DFT results

According to GGA-PBEsol, ZrTiPd2Si2 (P-4m2) (remark: doubtful) has a conduction-band effective mass of 0.83 m_0.

At the rev-vdW-DF2 level, ordered SnS1.5Se0.5 (C2/m, No. 12) (remark: doubtful) shows a conduction-band effective mass of 0.36 m_0.

According to TASK, InScTe3 (Cmc2_1, No. 36) has a conduction-band effective mass of 0.47 m_0.

According to TM, Mg2PbCl6 (P-31m) (+3% biaxial strain in the (0001) plane) has a conduction-band effective mass of 0.90 m_0.

According to LDA, C10H10Au2Cl2N2Se2 (P-1) (remark: doubtful) has a conduction-band effective mass of 5.16 m_0.

At the GGA-PBEsol level, BaSiSb2O8 (C2/m) (on the lattice of BaSiP2O8) shows a conduction-band effective mass of 0.37 m_0.

At the GGA-PBEsol level, SrHfN2O8 (P-3) (remark: doubtful) shows a conduction-band effective mass of 3.69 m_0.

According to GGA-PBEsol, tetragonal scheelite bismuth vanadium tetraoxide (-1% uniaxial deformation along [001]) has a conduction-band effective mass of 1.05 m_0.

According to HSE, Mg2GeO4 (Fd-3m) (at 7.5 GPa) has a conduction-band effective mass of 0.36 m_0.

According to HSE06+D3, C8H2F4S4 (C2/m) (at 4.5 GPa) has a conduction-band effective mass of 1.78 m_0.

According to GLLB-SC, MoSrS4 (I4_1/amd, No. 141) (under biaxial strain of +3% in the (001) plane) has a conduction-band effective mass of 0.79 m_0.

According to r2SCAN+rVV10, Ga3N2Sb (R32, No. 155) has a conduction-band effective mass of 0.53 m_0.

At the GGA-PBEsol level, LiICl2 (P6_3/mmc, No. 194) shows a conduction-band effective mass of 0.50 m_0.

According to HSE, Hf2Sr3S7 (I4/mmm, No. 139) has a conduction-band effective mass of 0.26 m_0.

At the revTPSS level, CdKRbO2 (I4mm, No. 107) (under biaxial strain of -3% in the (001) plane) shows a conduction-band effective mass of 0.69 m_0.

According to rVV10, C6H6AlIO2 (P-1, No. 2) (remark: doubtful) has a conduction-band effective mass of 3.24 m_0.

According to mBJ, θ-aluminum(III) oxide (C2/m, No. 12) (+3.6% strain along [100], no Poisson relaxation) has a conduction-band effective mass of 0.43 m_0.

At the LDA level, Ga3AlS4I4 (Cm, No. 8) (remark: doubtful) shows a conduction-band effective mass of 0.27 m_0.

At the GGA-PBEsol level, BaSiN2 (I-42d, No. 122) (remark: doubtful: two programs disagree under PBEsol) shows a conduction-band effective mass of 1.13 m_0.

At the r²SCAN level, AgNaSe (Cmme, No. 67) (fixed NaAgS cell) shows a conduction-band effective mass of 0.30 m_0.

At the GLLB-SC level, As2SO2 (C2, No. 5) shows a conduction-band effective mass of 0.92 m_0.

At the r2SCAN+D3(BJ) level, Sb4O2S2TeSe (P-1, No. 2) (P-1 ordered phase, 100% dissimilar pairs) shows a conduction-band effective mass of 0.26 m_0.

According to GGA-PBEsol, anosovite-type tritantalum pentanitride (+1.5% uniaxial deformation along [100]) has a conduction-band effective mass of 0.38 m_0.

According to GGA-PBEsol, InScLa2O6 (P2_1/c, No. 14) (under 3 GPa) has a conduction-band effective mass of 0.62 m_0.

At the r²SCAN level, ZrHfMg2N4 (P2/m, No. 10) (remark: doubtful) shows a conduction-band effective mass of 0.37 m_0.

At the rVV10 level, C12H12Cl4N2Ni (P-1, No. 2) (fixed C12H12Cl4N2Pd cell) shows a conduction-band effective mass of 1.01 m_0.

According to r2SCAN+D3(BJ), C5H6N2O5 (P-1, No. 2) (remark: doubtful: the cell isn't fully relaxed) has a conduction-band effective mass of 6.13 m_0.

At the HSE level, AuLa2LiO2S2 (P-4m2, No. 115) shows a conduction-band effective mass of 0.36 m_0.

At the SOGGA level, Na4ZnSb2 (R-3m) shows a conduction-band effective mass of 0.15 m_0.

At the r²SCAN level, TlSeO2F (P2_1/m, No. 11) (fixed KSeO2F cell) shows a conduction-band effective mass of 0.82 m_0.

According to GLLB-SC, a two-dimensional crystal of indium(II) selenide (uniaxial ε = -0.8% along the shortest lattice translation) has a conduction-band effective mass of 0.20 m_0.

According to r2SCAN+D4, C2H4N2S2 (P2_1/c, No. 14) has a conduction-band effective mass of 1.19 m_0.